First-principles data

| Formula | Symmetry | Case | Theory | Result |
|---|---|---|---|---|
| MoSi2-type Ti2Pd | - | under uniaxial strain of +0.5% in the [001] direction | DFT-r2SCAN | density of states within about 0.2 eV of the Fermi level 0.598 states/eV per atom; mean Fermi velocity 4.462 10⁵ m/s; energy relative to the unstrained cell 0.100 meV/atom; uniaxial stress, positive in tension 0.413 GPa |
| tetragonal Fe3CoMnNi intermetallic | P4mm | under biaxial strain of +1.6% in the (001) plane | DFT-r2SCAN | density of states within about 0.2 eV of the Fermi level 0.802 states/eV per atom; spin polarisation near the Fermi level -42.34 %; largest spin moment on one atom 3.043 μB |